crystal & system & method & remark & result \\
\hline
short-circuited Cu/o-Hf₀.₅Zr₀.₅O₂/Cu heterostructure (polar Pca2_1 phase, all layers (111)-oriented) & 6 cation planes thick, ordered alloy, fcc Cu strained to fit the film, abrupt single-domain model, polarization counted from cubic fluorite, at the interface that the polarization points away from & r2SCAN+rVV10 & not checked against measurements; the electrode is strained by up to 5.7% & N_contacts/A for Zr(film)–Cu(electrode) 15.5 per nm²; min. contact length (film Zr to electrode Cu) 3.10 Å; mean interfacial bond length between film Zr and electrode Cu 3.33 Å \\
antiparallel bilayer of HfS2 on H-MoTe2 sliding from AbA BaC to AbA CbA stacking & sites lettered from the bottom, anions in capitals, strained to a common lattice & optB86b-vdW & not checked against measurements & lattice parameter 3.563 Å \\
loss of NH₃ from gas-phase HfF₃(NH₃)⁺ to form HfF₃⁺ & - & ωB97M-V//ωB97X-D3(BJ) & not checked against measurements & dissociation energy (T = 0 K) 3.10 eV \\
gaseous Ni(CO)3(thf) & name: tricarbonyl(tetrahydrofuran)nickel & B2GP-PLYP-D3(BJ)//ωB97X-D3(BJ) & not checked against measurements; the double hybrid and the other functionals disagree & vertical IP 9.35 eV; adiabatic ionization energy (AIE) 8.72 eV \\
non-crystalline Ga-Zn oxide of metal composition Ga:Zn = 5:1 & O atom (bonded to 1 Ga and 2 Zn; to 2 Ga and 2 Zn without the defect; 2.58 Å from the defect) at an O vacancy holding one H (charge +1; as H on metal; the missing O was bonded to 2 Ga and 2 Zn; nearest metals Ga at 1.9 Å, Zn at 2.0 Å, Zn at 2.3 Å, Ga at 2.4 Å and Ga at 3.2 Å) & r2SCAN & not checked against measurements; a learned potential made the glass; without the cell's charged background, about 0.2 eV higher per unit of positive charge; with the core hole its sign may differ & O 1s BE shift (initial state only) vs. mean O BE of the defect-free film -0.78 eV; initial-state ΔBE(O 1s) vs. the same atom without the defect -0.24 eV \\
(10-10)-oriented wurtzite ZnO with 4.5 HF/nm² adsorbed on a previously adsorbate-free surface & 1.34 nm² cell & r2SCAN+rVV10 & a rebuilt layer, which a real surface needn't reach & E_HOMO of the slab (vs. vacuum level) -6.75 eV; conduction band minimum of the slab relative to vacuum -5.42 eV \\
Al(C₂H₅) on Al/Sc-terminated Al₃Sc(111) & - & rev-vdW-DF2 & this method missed its lab check & E_form (ref. Al(s), CH₄(g), H₂(g)) 0.79 eV \\
otherwise hydrogen-terminated Ge(001) 2x1 surface & reaction Ge2H6(g) → GeH3* + GeH3* (dissociative adsorption; GeH3 goes to the Ge atom and GeH3 to the Si atom) at the two atoms of one dimer (bare Ge and bare Si), 2.56 nm² cell & HSE06-D3(BJ)//r2SCAN+rVV10 with a ωB97M-V cluster correction & not checked against measurements; other bonds change too; the product isn't quite the equation's & reaction energy from separated reactants to product -1.16 eV \\
t-zirconia & P_Zr defect & DD-RSH-CAM & - & nearest-neighbour P–O distance, charge state +1 1.55 Å; P off-site displacement, q = +1 0.00 Å; nearest-neighbour P–O distance, charge state -1 1.60 Å; P off-site displacement, q = -1 0.74 Å \\
Si(111) with a monolayer of H (one on each outermost Si atom) & etch step (*Si)3Si(OH) + H2O(g) → (*Si)2Si(OH)2 + *SiH (H2O breaking the Si-Si back bond), 1.15 nm² cell & HSE06-D3(BJ)//r2SCAN+rVV10 with a CCSD(T) cluster correction & not checked against measurements & reactant adsorption energy (negative if bound) -0.39 eV; product energy relative to the separated reactants -0.12 eV \\
F–W pair (neutral atoms, isolated) & lowest electronic state found, head-on collision, by centre-of-mass energy & scalar-relativistic r2SCAN & not checked against measurements; lacks spin-orbit coupling, which matters here & apsis of the collision at 1 eV 1.421 Å; apsis of the collision at 3 eV 1.375 Å; apsis of the collision at 10 eV 1.264 Å; apsis of the collision at 30 eV 1.107 Å; apsis of the collision at 100 eV 0.891 Å \\
clean Co(0001) surface & surface Co atom (bonded to 9 Co, and to F of the adsorbate; 0.2 Å above the adsorbate-free surface's top heavy atom; one of 6 alike) beside reacted MoF6 (split into F5Mo (on Co) and F (on Co)), coverage 1.19 per nm² & RPBE ΔSCF on r2SCAN+rVV10 geometries & its lab check passed, but had no case like this; other products may be lower; about the mean of a spin-split line & binding energy offset of the cobalt 2p3/2 photoemission peak from the substrate's own peak -0.23 eV \\